First-principles data

Calculations on $\mathrm{Cu_{Pd}}$[0] in Sc$_4$PdCu$_2$Ga (R$\bar{3}$m) (pure-element reservoirs, 32-atom supercell) with DFT (r2SCAN) yield an E$_{form}$ of 1.34 eV. Calculations on $\mathrm{Vac_{Cr}}$[0] in Hf$_2$ZrCr$_2$N$_5$ (R$\bar{3}$m) (pure-element reservoirs, 40-atom supercell) with DFT (r2SCAN) (remark: doubtful: it includes the strain energy of another functional's geometry) yield an E$_{form}$ of 2.10 eV. Calculations on $\mathrm{Vac_{P}}$[0] (site 2 of 3) in Ga$_5$AlP$_3$Sb$_3$ (Pmm2) (pure-element reservoirs, 24-atom supercell) with PET-OMat-S (machine-learned potential) yield an E$_{form}$ of 2.76 eV. With SevenNet-l3i5 (machine-learned potential), we obtain for $\mathrm{Vac_{Hf}}$[0] in La$_2$Hf$_3$O$_9$ (I23) (pure-element reservoirs, 28-atom supercell) an E$_{form}$ of 14.47 eV. With HSE06+D3(BJ), we obtain for a neutral Sb vacancy in AlSbSe4 (C2/m) (36-atom cell, from the pure elements) (remark: doubtful: it includes the strain energy of another functional's geometry) an E$_{form}$ of 3.06 eV. Calculations on $\mathrm{Vac_{C}}$[0] (site 2 of 4) in NbTi$_5$C$_6$ (P2/m) (pure-element reservoirs, 24-atom supercell) with DFT-PBEsol yield an E$_{form}$ of 0.95 eV. Calculations on a neutral As vacancy (next to 6 Ca and 3 Cu) in CaCuAs (P31m) (27-atom cell, from the pure elements) with SevenNet-0 (machine-learned potential) yield an E$_{form}$ of 2.04 eV. With DFT-PBEsol, we obtain for a neutral Fe-on-Pt antisite in FePtPd2Ni4 (Pmmm) (32-atom cell, from the pure elements) an E$_{form}$ of -0.01 eV. With DFT (r2SCAN), we obtain for $\mathrm{S_{Nb}}$[0] (site 1 of 2) in Nb$_6$InS$_8$ (P3) (pure-element reservoirs, 30-atom supercell) an E$_{form}$ of 3.52 eV. With hybrid DFT (HSE06), we obtain for $\mathrm{Vac_{S}}$[0] (next to 6 Pb) in PbSnSSe (R3m) (pure-element reservoirs, 32-atom supercell) (remark: doubtful: it includes the strain energy of another functional's geometry) an E$_{form}$ of 1.95 eV. Calculations on $\mathrm{W_{Ru}}$[0] (site 2 of 2) in VWRu$_6$ (P$\bar{6}$m2) (pure-element reservoirs, 24-atom supercell) with DFT (r2SCAN) yield an E$_{form}$ of 0.12 eV. Calculations on $\mathrm{Va_{N}}$[0] (next to 3 Ti, 2 V and 1 Zr) in ZrTi$_4$VN$_6$ (P1) (pure-element reservoirs, 36-atom supercell) with PET-OMat-S (machine-learned potential) yield an E$_{form}$ of 2.34 eV.